First-principles data

Calculations on the reaction cyclo[C(CCH)CHCHCHCHCH]* → cyclo[C(CCH)CCHCHCHCH]* + H* on Mo(110) precovered with 10.7 O per nm² (slab cell with a surface area of 1.12 nm²) with r²SCAN+rVV10//rev-vdW-DF2 (remark: the same calculation in rev-vdW-DF2 missed its lab check on clean surfaces' barriers; the layer rearranges into a higher form than its reference, and a lower one may exist; the layer rearranges into a lower form than its reference; the layer has a lower arrangement that the search missed) yield an activation barrier for the back reaction starting from separately adsorbed products of 1.14 eV.